rVV10 run on Nb₄MoS₁₀ [R3m, rhombohedral], neutral missing sulfur atom (VS) (site 5 of 10), 45-atom cell, chemical potentials of the pure elements finished: E_form = 2.5 eV
HSE06 run on Ba₃RuCu₂O₉ [P-3m1, trigonal], neutral missing oxygen atom (VO) (next to 2 Cu), 30-atom cell, chemical potentials of the pure elements (remark: doubtful: it includes the strain energy of another functional's geometry) finished: E_form = -1.9 eV
HSE06 run on LaCoNi [P-6m2, hexagonal], neutral interstitial cobalt (Coᵢ), 24-atom cell, chemical potentials of the pure elements (remark: doubtful: it includes the strain energy of another functional's geometry) finished: E_form = -3.8 eV
HSE06 run on RuCoNiAl [I-4m2], neutral B interstitial, 32-atom cell, from the pure elements (remark: doubtful: it includes the strain energy of another functional's geometry) finished: E_form = 0.7 eV
PBEsol run on Y₃Si₂ [P4/mbm, tetragonal], neutral interstitial helium atom (Heᵢ), 30-atom supercell, Y-rich conditions finished: E_form = 1.7 eV
r2SCAN run on Zn₄S₃Se [Cm, monoclinic], neutral missing sulfur atom (VS) (site 1 of 6), 32-atom cell, chemical potentials of the pure elements finished: E_form = 4.1 eV
r2SCAN run on MgPd₂Zn [I4/mmm, tetragonal], neutral missing magnesium atom (VMg), 32-atom cell, chemical potentials of the pure elements finished: E_form = 2.1 eV
vdW-DF2 run on CaZn₂Sn₂ [P4/nmm, tetragonal], neutral zinc antisite on the tin site (ZnSn) (4-fold site), 30-atom cell, chemical potentials of the pure elements (remark: doubtful: it includes the strain energy of another functional's geometry) finished: E_form = -1.1 eV